Simulation summary

When TaVCo2 in P4/mmm is calculated with DFT (r2SCAN) (remark: metallic, and in good metals electrons carry most of the heat), the ratio of bulk to shear moduli (K/G) is 2.20, the compressional wave velocity is 5.54 km s⁻¹, the speed of sound (transverse waves) is 2.95 km s⁻¹, the v_m is 3.30 km s⁻¹, the Debye temperature is 414 K and the minimal lattice thermal conductivity (k_min) is 1.1 W/m-K.
We ran DFT (r2SCAN) on Sr3Ir2Sn4 in C2/m (remark: metallic, and in good metals electrons carry most of the heat) and found that its ratio of bulk to shear moduli (K/G) is 2.07, its compressional wave velocity is 3.47 km s⁻¹, its speed of sound (transverse waves) is 1.88 km s⁻¹, its v_m is 2.10 km s⁻¹, its Debye temperature is 208 K and its minimal lattice thermal conductivity (k_min) is 0.44 W/m-K.
We ran DFT (r2SCAN) on VPd9Sn2 in P4/mmm (remark: metallic, and in good metals electrons carry most of the heat) and found that its ratio of bulk to shear moduli (K/G) is 2.57, its compressional wave velocity is 4.84 km s⁻¹, its speed of sound (transverse waves) is 2.45 km s⁻¹, its v_m is 2.75 km s⁻¹, its Debye temperature is 328 K and its minimal lattice thermal conductivity (k_min) is 0.87 W/m-K.
When TiCrGe in Pnma is calculated with DFT (r2SCAN) (remark: metallic, and in good metals electrons carry most of the heat), the ratio of bulk to shear moduli (K/G) is 1.45, the compressional wave velocity is 5.95 km s⁻¹, the speed of sound (transverse waves) is 3.56 km s⁻¹, the v_m is 3.94 km s⁻¹, the Debye temperature is 474 K and the minimal lattice thermal conductivity (k_min) is 1.2 W/m-K.
When YCuGa in Pnma is calculated with DFT (r2SCAN) (remark: metallic, and in good metals electrons carry most of the heat), the ratio of bulk to shear moduli (K/G) is 1.64, the compressional wave velocity is 4.92 km s⁻¹, the speed of sound (transverse waves) is 2.85 km s⁻¹, the v_m is 3.17 km s⁻¹, the Debye temperature is 354 K and the minimal lattice thermal conductivity (k_min) is 0.84 W/m-K.
When MnTiV2O6 in P1 is calculated with r2SCAN+U, the ratio of bulk to shear moduli (K/G) is 2.82, the compressional wave velocity is 7.85 km s⁻¹, the speed of sound (transverse waves) is 3.85 km s⁻¹, the v_m is 4.33 km s⁻¹, the Debye temperature is 588 K and the minimal lattice thermal conductivity (k_min) is 1.8 W/m-K.
When Y3Pd3InAl2 in Amm2 is calculated with DFT (r2SCAN) (remark: metallic, and in good metals electrons carry most of the heat), the ratio of bulk to shear moduli (K/G) is 3.49, the compressional wave velocity is 4.50 km s⁻¹, the speed of sound (transverse waves) is 2.05 km s⁻¹, the v_m is 2.31 km s⁻¹, the Debye temperature is 251 K and the minimal lattice thermal conductivity (k_min) is 0.64 W/m-K.
When YPd3O6 in Cmmm is calculated with DFT (r2SCAN) (remark: metallic, and in good metals electrons carry most of the heat), the ratio of bulk to shear moduli (K/G) is 2.94, the compressional wave velocity is 6.38 km s⁻¹, the speed of sound (transverse waves) is 3.09 km s⁻¹, the v_m is 3.47 km s⁻¹, the Debye temperature is 451 K and the minimal lattice thermal conductivity (k_min) is 1.3 W/m-K.
We ran r2SCAN+U on SrCo3(CO3)4 in R3 and found that its ratio of bulk to shear moduli (K/G) is 3.40, its compressional wave velocity is 6.33 km s⁻¹, its speed of sound (transverse waves) is 2.91 km s⁻¹, its v_m is 3.28 km s⁻¹, its Debye temperature is 444 K and its minimal lattice thermal conductivity (k_min) is 1.4 W/m-K.
When yttrium oxytelluride in I4/mmm is calculated with DFT (r2SCAN), the ratio of bulk to shear moduli (K/G) is 2.02, the compressional wave velocity is 4.94 km s⁻¹, the speed of sound (transverse waves) is 2.70 km s⁻¹, the v_m is 3.01 km s⁻¹, the Debye temperature is 335 K and the minimal lattice thermal conductivity (k_min) is 0.80 W/m-K.
We ran DFT (r2SCAN) on RhCuZnGa in Pmmm (remark: metallic, and in good metals electrons carry most of the heat) and found that its ratio of bulk to shear moduli (K/G) is 4.10, its compressional wave velocity is 4.83 km s⁻¹, its speed of sound (transverse waves) is 2.07 km s⁻¹, its v_m is 2.34 km s⁻¹, its Debye temperature is 295 K and its minimal lattice thermal conductivity (k_min) is 0.90 W/m-K.
When KLiSO4 in P31c is calculated with DFT (r2SCAN), the ratio of bulk to shear moduli (K/G) is 3.28, the compressional wave velocity is 4.82 km s⁻¹, the speed of sound (transverse waves) is 2.24 km s⁻¹, the v_m is 2.53 km s⁻¹, the Debye temperature is 312 K and the minimal lattice thermal conductivity (k_min) is 0.89 W/m-K.
When SO3 in P21/c is calculated with r2SCAN+rVV10, the ratio of bulk to shear moduli (K/G) is 1.51, the compressional wave velocity is 3.51 km s⁻¹, the speed of sound (transverse waves) is 2.08 km s⁻¹, the v_m is 2.31 km s⁻¹, the Debye temperature is 294 K and the minimal lattice thermal conductivity (k_min) is 0.78 W/m-K.
We ran r2SCAN+U on BiFeCr2O8 in C2/m and found that its ratio of bulk to shear moduli (K/G) is 2.07, its compressional wave velocity is 7.03 km s⁻¹, its speed of sound (transverse waves) is 3.81 km s⁻¹, its v_m is 4.25 km s⁻¹, its Debye temperature is 571 K and its minimal lattice thermal conductivity (k_min) is 1.7 W/m-K.
We ran DFT (r2SCAN) on V2Si in Pnma (remark: metallic, and in good metals electrons carry most of the heat) and found that its ratio of bulk to shear moduli (K/G) is 1.95, its compressional wave velocity is 7.81 km s⁻¹, its speed of sound (transverse waves) is 4.31 km s⁻¹, its v_m is 4.81 km s⁻¹, its Debye temperature is 610 K and its minimal lattice thermal conductivity (k_min) is 1.7 W/m-K.
We ran DFT (r2SCAN) on agricolaite (K4UO2(CO3)3) and found that its ratio of bulk to shear moduli (K/G) is 2.08, its compressional wave velocity is 3.90 km s⁻¹, its speed of sound (transverse waves) is 2.11 km s⁻¹, its v_m is 2.36 km s⁻¹, its Debye temperature is 284 K and its minimal lattice thermal conductivity (k_min) is 0.74 W/m-K.